NaGaSe$_{2}$S (Cm)
functional: r2SCAN meta-GGA
average nearest-neighbor distance at the 8-coordinate Ga site: 3.022 Å